DFT results

Task: estimate the PBEsol+DMFT at 600 K with a fixed double counting, paramagnetic result for C16 Zr₂Fe (double counting: fixed, bands: pbesol, kelvin: 600).
Answer: gap in the paramagnetic DMFT spectral function 0.0 eV, m*/m_band (DMFT) 1.48, coefficient of the T-linear electronic heat capacity per formula unit in DMFT 20.1 mJ/(mol K²), largest long-time local moment (z component, paramagnetic DMFT) 0.79 μB and largest DMFT instantaneous local moment m_inst along the spin quantisation axis 1.95 μB
When Zr2Fe (C16, I4/mcm) is measured, the band gap is 0 eV (a metal, no gap).

Q: What does the RPA on the bulk modulus (on r2SCAN's orbitals) give for MgWN2 in P63/mmc?
A: The bulk modulus K calculated within the RPA is 274 GPa.

Task: estimate the r2SCAN+rVV10 result for BeCN₂ in No. 36.
Answer: D_calc 2.72 g/cm^3 and atomisation energy per atom 5.94 eV per atom

Task: estimate the r2SCAN+U result for DyCrWO6 in Pna21 (remark: 4f levels left out).
Answer: calculated E_gap 2.44 eV